We ran r²SCAN on SrNpVO₆ (P312) and found that its electron density-of-states effective mass is 3.6 m₀, its N_c at 300 K is 1.7e+20 cm⁻³, its energy offset of the next same-spin conduction band is 0.10 eV, its energy of the opposite-spin conduction band minimum above the CBM is 0.60 eV, its hole effective mass is 2.7 m₀ and its hole DOS mass m_dh is 1.6 m₀. We ran r²SCAN on Sr₂Ca₆PtAg (Fm3̄m) and found that its elastic constant C11 is 39.0 GPa, its elastic constant C12 is 16.0 GPa and its elastic constant C44 is 9.8 GPa. We ran r²SCAN on Cu₂IrGa (P4/mmm) and found that its Drude plasma energy ħΩ_p is 5.59 eV, its rms Fermi velocity ⟨v_F²⟩^(1/2) is 8.07 ×10⁵ m/s, its interconnect figure of merit ρλ is 13.1 ×10⁻¹⁶ Ω m², its minimum unscreened plasma frequency is 3.48 eV, its Drude plasma energy (maximum over directions) is 6.39 eV and its product of resistivity and electron mean free path along the most favourable axis is 10.3 ×10⁻¹⁶ Ω m². We ran r²SCAN shifted to the HSE06 gap on BaTiIrO₆ (P312) and found that its zero-frequency electronic refractive index is 2.32, its ε_∞ is 5.38, its index of refraction at 589 nm is 2.74, its static electronic birefringence is 0.274, its birefringence (λ = 589 nm) is 0.716 and its photon energy at which the direct absorption coefficient reaches 1 μm⁻¹ is 2.09 eV. When PtRu₂O₆ (P3̄m1) is calculated with r²SCAN, the modulus of rigidity is 93.9 GPa, the elastic modulus is 240 GPa, the Poisson ratio is 0.28, the calculated density is 8.25 g/cm3, the bulk modulus −V(∂P/∂V) is 168 GPa and the elastic anisotropy (universal index) is 0.53. We ran r²SCAN+rVV10 on Li₄Y₃UTe₈ (R3̄m) and found that its net spin moment is 0.00 μB/atom. We ran r²SCAN on TiNb₆Rh₂ (C2/m) and found that its mean Bader atomic volume of titanium is 10.6 Å^3, its mean Bader atomic volume of niobium is 16.5 Å^3 and its mean Bader atomic volume of rhodium is 20.9 Å^3. When VNiAl₂ (P4/mmm) is calculated with r²SCAN, the wavelength of the dip in R(λ) is 620 nm and the reflectance at the dip is 45 %. When Eu₂(HPO₃)₃ (P1̄) is calculated with r²SCAN, the net spin moment is 0.71 μB/atom. We ran r²SCAN+rVV10 shifted to the HSE06 gap on MnScInTe₃ (P2₁/m) and found that its real part of the refractive index at 589 nm with the electric field 24° off the a axis is 3.94, its refractive index at 41° from [001] at a wavelength of 589 nm is 4.41 and its index of refraction along b at a wavelength of 589 nm is 4.53. We ran r²SCAN on MnCo₂ZnC (P4/mmm) and found that its reflectivity at 450 nm is 50 %, its reflectivity at 550 nm is 49 %, its reflectivity at 633 nm is 48 % and its reflectivity at 650 nm is 48 %. When LiRaZr₂F₁₁ (I4/m) is calculated with r²SCAN, the EFG V_zz (Li) is 0.068 ×10²¹ V/m², the asymmetry parameter of the electric field gradient at Li is 0.00, the Li NQCC (absolute value) is 0.066 MHz, the highest-frequency Li NQR line is 0.033 MHz, the EFG V_zz (Ra) is -10.7 ×10²¹ V/m² and the asymmetry parameter of the electric field gradient at Ra is 0.00.